Computed values

Q: What does vdW-DF2 give for a Re<sub>Cu</sub> center in BaCu<sub>2</sub>O<sub>2</sub> in I4<sub>1</sub>/amd, #141 (1 in 12) (remark: doubtful: it includes the strain energy of another functional's geometry)?
A: The substitution energy E<sub>sub</sub> is 2.86 eV.

Q: What does DFT (r2SCAN) give for a Ba<sub>Cs</sub> center in CsCaHF<sub>2</sub> in P4/mmm, #123 (1 in 8)?
A: The substitution energy E<sub>sub</sub> is 1.33 eV.

Q: What does DFT (PBEsol) give for a Ge<sub>C</sub> center in B<sub>6</sub>C in R-3m, #166 (1 in 8)?
A: The substitution energy E<sub>sub</sub> is 0.75 eV.

Task: estimate the DFT (LDA) result for an As<sub>Sc</sub> center in orthorhombic perovskite ScAlO<sub>3</sub> (1 in 8) (remark: doubtful: it includes the strain energy of another functional's geometry).
Answer: substitution energy E<sub>sub</sub> 7.49 eV

Q: What does PET-OMat-S (machine-learned potential) give for a Sb<sub>Ir</sub> center in A15 V<sub>3</sub>Ir (1 in 8)?
A: The substitution energy E<sub>sub</sub> is 1.58 eV.

Task: estimate the DFT (LDA) result for I substituting for Se (next to 3 Mg and 1 Zn) in MgZn5S4Se2 in P3m1 (1 in 6) (remark: doubtful: it includes the strain energy of another functional's geometry).
Answer: substitution energy E<sub>sub</sub> 1.80 eV

Q: What does MACE-MPA-0+D3(BJ) (machine-learned potential) give for a Sn<sub>Zn</sub> center in stannite Cu<sub>2</sub>ZnGeTe<sub>4</sub> (1 in 4)?
A: The substitution energy E<sub>sub</sub> is 0.91 eV.

Q: What does MS-B86bl give for a Lu<sub>Y</sub> center in Mg<sub>3</sub>YPd<sub>4</sub> in P4/mmm, #123 (1 in 4) (remark: doubtful: it includes the strain energy of another functional's geometry)?
A: The substitution energy E<sub>sub</sub> is -0.19 eV.

Task: estimate the DFT (r2SCAN) result for a Mg<sub>V</sub> center in L12 VIr<sub>3</sub> (1 in 8).
Answer: substitution energy E<sub>sub</sub> 0.83 eV

Q: What does DFT (r2SCAN) give for Se substituting for O (site 1 of 2) in MgY2HfO6 in R3 (1 in 24) (remark: doubtful: two programs disagree under PBEsol)?
A: The substitution energy E<sub>sub</sub> is 5.45 eV.

Q: What does DFT (r2SCAN) give for a Co<sub>Mo</sub> center in CuMoO<sub>4</sub>-III (1 in 4) (remark: not the ground state)?
A: The substitution energy E<sub>sub</sub> is 6.77 eV.

Q: What does DFT (r2SCAN) give for a Bi<sub>Sb</sub> center in Ag<sub>3</sub>SbSe<sub>3</sub> in R-3, #148 (1 in 4)?
A: The substitution energy E<sub>sub</sub> is -0.46 eV.

Q: What does DFT (r2SCAN) give for an Au<sub>Zn</sub> center (site 3 of 3) in ScZn<sub>3</sub>InO<sub>6</sub> in R3m, #160 (1 in 9)?
A: The substitution energy E<sub>sub</sub> is 4.63 eV.

Q: What does r²SCAN+SOC give for a P<sub>S</sub> center (site 3 of 3) in TiSnS<sub>2</sub>Se<sub>2</sub> in Cm, #8 (1 in 12) (remark: doubtful: it includes the strain energy of another functional's geometry)?
A: The substitution energy E<sub>sub</sub> is 1.72 eV.

Q: What does hybrid DFT (HSE06) give for a Cu<sub>Ca</sub> center (site 3 of 3) in breyite (CaSiO<sub>3</sub>) (1 in 6)?
A: The substitution energy E<sub>sub</sub> is 6.25 eV.

Q: What does optB88-vdW give for In substituting for Cd (site 3 of 3) in CdHgTe2 in P3m1 (1 in 9) (remark: doubtful: it includes the strain energy of another functional's geometry)?
A: The substitution energy E<sub>sub</sub> is 0.46 eV.